zirconium titanate (ZrTiO4) [C2, no. 5] / PBE / effective mass of electrons: 1.21 m_0
NaGe3P3 [Pmc21], -3% biaxial strain in the (001) plane, other dimensions held / PBE+D3 / effective mass of electrons: 0.37 m_0
Pb4MgS3Se2 [Cm, no. 8] / r²SCAN / effective mass of electrons: 0.24 m_0
HgCd3S3Se [P3m1] / PBEsol+SOC (remark: doubtful: the gap is so narrow that the bands may be inverted) / effective mass of electrons: 0.05 m_0
AlGa2P3 [I-4m2], +3% biaxial strain in the (001) plane / PBEsol / effective mass of electrons: 0.33 m_0
lithium tetrathiophosphate (Li3PS4) [I-42m, no. 121], under biaxial strain of +1.5% in the (110) plane, other dimensions fixed / PBE (remark: doubtful) / effective mass of electrons: 1.15 m_0
Ga3PAs2 [P3m1, no. 156], under +1.5% shear between [0001] and [1-100] / PBE / effective mass of electrons: 0.04 m_0
Ge3Sc2Se3Te3 [C2/m] / r²SCAN / effective mass of electrons: 0.61 m_0
HfZrSr2O6 [P4/mmm, no. 123], P = 16 GPa / PBEsol / effective mass of electrons: 0.45 m_0
GeSiO4 [Cmmm, no. 65], P = 6 GPa / GLLB-SC / effective mass of electrons: 0.40 m_0
Al2Ga4InYN8 [Pm, no. 6], -2.4% uniaxial strain parallel to [100] / PBE / effective mass of electrons: 0.20 m_0
AlGaIn2O6 [P-6m2, no. 187], +1.5% (11-20) biaxial strain / PBE / effective mass of electrons: 0.21 m_0
ZnSn3O4 [I4mm], +1% uniaxial strain along [001] / PBE+U+D3(BJ)-ATM / effective mass of electrons: 0.36 m_0
SnSrK2Cl6 [P4/mmm, no. 123] / PBE+SOC / effective mass of electrons: 0.27 m_0
thortveitite-type Mn2P2O7 [C2/m], at 3 GPa / PBE / effective mass of electrons: 2.79 m_0
TiNa2O3 [C2/c, no. 15], +1% uniaxial strain parallel to [001] / PBE (remark: doubtful) / effective mass of electrons: 2.77 m_0